Simulation summary

Mg_Al substitutional defect at the Σ11 (113)/[1-10] symmetric tilt GB in L1₂ Al3Sc, 0.9 solute atoms per nm² by r2SCAN + Landauer transport (remark: this method missed its lab check on pure metals' clean boundaries; may not be converged) => change in specific resistance relative to the clean grain boundary -0.020 fΩ m², Sharvin-corrected specific resistance 1.71 fΩ m², average probability of electron reflection 49.5 %, area-normalized Landauer conductance 0.2890 ×10¹⁵ S/m²
Cu at the Σ3(112)[1-10] symmetric tilt GB in fcc Al, substituting for Al, 2.56 solute atoms per nm² by LAK + Landauer transport (remark: the same calculation in r2SCAN missed its lab check on pure metals' clean boundaries; the solute changed the boundary's structure; may not be converged) => change in specific resistance relative to the clean grain boundary -0.005 fΩ m², Sharvin-corrected specific resistance 0.346 fΩ m², average probability of electron reflection 32.4 %, area-normalized Landauer conductance 0.9367 ×10¹⁵ S/m²
Zn at the Σ7 (321)[-111] symmetric tilt grain boundary in fcc Ir, substituting for Ir, 3.62 solute atoms per nm² by r2SCAN + Landauer transport (remark: this method missed its lab check on pure metals' clean boundaries; may not be converged) => change in specific resistance relative to the clean grain boundary 0.035 fΩ m², Sharvin-corrected specific resistance 0.790 fΩ m², average probability of electron reflection 61.3 %, area-normalized Landauer conductance 0.7757 ×10¹⁵ S/m²
tungsten at the Σ3 (111) coherent twin boundary with a [1-10] tilt axis in fcc rhodium, substituting for Rh, 1.33 solute atoms per nm² by PBEsol + Landauer transport (remark: the same calculation in r2SCAN missed its lab check on pure metals' clean boundaries; may not be converged) => change in specific resistance relative to the clean grain boundary 0.060 fΩ m², Sharvin-corrected specific resistance 0.138 fΩ m², average probability of electron reflection 23.3 %, area-normalized Landauer conductance 1.687 ×10¹⁵ S/m²
substitutional Cu on Al sites at the θ-CuAl2 (112)[1-10] symmetric tilt boundary, 1.21 solute atoms per nm² by r2SCAN + Landauer transport (remark: this method missed its lab check on pure metals' clean boundaries; may include another fault beside the boundary; a lower structure may exist; may not be converged) => change in specific resistance relative to the clean grain boundary -0.018 fΩ m², Sharvin-corrected specific resistance 0.570 fΩ m², average probability of electron reflection 36.2 %, area-normalized Landauer conductance 0.6343 ×10¹⁵ S/m²
bcc-W Σ5 (001) twist grain boundary containing Si, substituting for W, 1.99 solute atoms per nm² by LAK + Landauer transport (remark: the same calculation in r2SCAN missed its lab check on pure metals' clean boundaries; may not be converged) => change in specific resistance relative to the clean grain boundary -0.42 fΩ m², Sharvin-corrected specific resistance 1.87 fΩ m², average probability of electron reflection 59.4 %, area-normalized Landauer conductance 0.3173 ×10¹⁵ S/m²
Si-doped Σ7 (321)[-111] symmetric tilt grain boundary of fcc Cu, substituting for Cu, 1.05 solute atoms per nm² by PBEsol + Landauer transport (remark: the same calculation in r2SCAN missed its lab check on pure metals' clean boundaries; may not be converged) => change in specific resistance relative to the clean grain boundary 0.023 fΩ m², Sharvin-corrected specific resistance 0.178 fΩ m², average probability of electron reflection 16.9 %, area-normalized Landauer conductance 0.9515 ×10¹⁵ S/m²
Ru-for-Co substitution at the Σ9 (221)[1-10] STGB of fluorite-structured CoSi2, 2.36 solute atoms per nm² by LAK + Landauer transport (remark: the same calculation in r2SCAN missed its lab check on pure metals' clean boundaries; may not be converged) => change in specific resistance relative to the clean grain boundary -0.22 fΩ m², Sharvin-corrected specific resistance 1.83 fΩ m², average probability of electron reflection 59.6 %, area-normalized Landauer conductance 0.3258 ×10¹⁵ S/m²
solute Sn at the Σ11 (113) [1-10] symmetric tilt boundary of a bcc Mo bicrystal, substituting for Mo, 3.04 solute atoms per nm² by LAK + Landauer transport (remark: the same calculation in r2SCAN missed its lab check on pure metals' clean boundaries; may not be converged) => change in specific resistance relative to the clean grain boundary 0.161 fΩ m², Sharvin-corrected specific resistance 1.07 fΩ m², average probability of electron reflection 55.7 %, area-normalized Landauer conductance 0.5204 ×10¹⁵ S/m²
Mg occupying the Ni sublattice at the Σ9 (221)[1-10] symmetric tilt boundary of CsCl-structured NiAl, 1.35 solute atoms per nm² by r2SCAN + Landauer transport (remark: this method missed its lab check on pure metals' clean boundaries; a lower structure may exist; may not be converged) => change in specific resistance relative to the clean grain boundary -0.050 fΩ m², Sharvin-corrected specific resistance 1.07 fΩ m², average probability of electron reflection 53.0 %, area-normalized Landauer conductance 0.4974 ×10¹⁵ S/m²
Mn substituting for Si at the (131) twin boundary in C54 TiSi2, 2.74 solute atoms per nm², with a the shortest axis and c the longest by LDA + Landauer transport (remark: the same calculation in r2SCAN missed its lab check on pure metals' clean boundaries; what a magnetic solute adds depends strongly on the functional; may not be converged) => change in specific resistance relative to the clean grain boundary 0.13 fΩ m², Sharvin-corrected specific resistance 2.07 fΩ m², average probability of electron reflection 56.3 %, area-normalized Landauer conductance 0.2719 ×10¹⁵ S/m²
Ni occupying the Al sublattice at the Σ9 (221)[1-10] symmetric tilt boundary of CsCl-structured RuAl, 3.75 solute atoms per nm² by r2SCAN + Landauer transport (remark: this method missed its lab check on pure metals' clean boundaries; may not be converged) => change in specific resistance relative to the clean grain boundary 0.446 fΩ m², Sharvin-corrected specific resistance 1.30 fΩ m², average probability of electron reflection 64.1 %, area-normalized Landauer conductance 0.4946 ×10¹⁵ S/m²
S at a (11-23)[1-100] STGB in hcp Ru, substituting for Ru, 3.63 solute atoms per nm² by LAK + Landauer transport (remark: the same calculation in r2SCAN missed its lab check on pure metals' clean boundaries; the solute changed the boundary's structure; may not be converged) => change in specific resistance relative to the clean grain boundary 0.226 fΩ m², Sharvin-corrected specific resistance 0.883 fΩ m², average probability of electron reflection 60.7 %, area-normalized Landauer conductance 0.6870 ×10¹⁵ S/m²
Ti substituting for Ni at the (111) twin boundary in MnP-type NiSi, 2.63 solute atoms per nm² by LAK + Landauer transport (remark: the same calculation in r2SCAN missed its lab check on pure metals' clean boundaries; may not be converged) => change in specific resistance relative to the clean grain boundary 0.76 fΩ m², Sharvin-corrected specific resistance 2.39 fΩ m², average probability of electron reflection 59.2 %, area-normalized Landauer conductance 0.2477 ×10¹⁵ S/m²